Calculated properties

Crystal	Space group	Case	Method	Remark	Result
MoPt4	R-3m	-	r2SCAN meta-GGA	-	density of states within about 0.2 eV of the Fermi level 0.965 states/eV per atom; shear modulus (Hill average) 72.94 GPa; Young's modulus (Hill average) 200.8 GPa; elastic constant C11 396.3 GPa; elastic constant C12 253.9 GPa; elastic constant C13 176.2 GPa
SrY3Mg4	P4/mmm	-	r2SCAN meta-GGA	-	bulk modulus 37 GPa
SrCaTi4O10	P1	biaxially strained by -3% in the (100) plane	r2SCAN meta-GGA	-	mean electron effective mass 1.22 electron masses
YSc4Ir5	P4/mmm	-	GGA-PBEsol	-	formation energy -0.95 eV per atom
CsRb2CdF5	Immm	biaxially strained by -2.25% in the (100) plane	r2SCAN meta-GGA	-	volume 20.3 Å³ per atom
Ti3V2Hf3	Immm	under 4 GPa	GGA-PBEsol	-	volume 16.8 Å³ per atom
AlLiF6	Fm-3m	-	r2SCAN meta-GGA	doubtful: a missing or small moment may come from starting with too little spin, or none	density of states within about 0.2 eV of the Fermi level 1.247 states/eV per atom
PuFe2Si2	I4/mmm	-	DFT-LDA	not the ground state	computed band gap 0.00 eV